When the Ni7Pd3(110) surface [No. 12] (10.4 Å slab) is calculated with GGA-PBEsol, the work function is 4.87 eV.

When the Ni2Pt2W(001) surface [No. 12] (8.6 Å slab) is calculated with HSE, the work function is 4.86 eV.

When the GePdPt(100) surface [No. 119] (7.9 Å slab) is calculated with r2SCAN+SOC, the work function is 4.92 eV.

When the In4LaRu(001) surface [No. 51] (22.2 Å slab) is calculated with r²SCAN, the work function is 3.33 eV.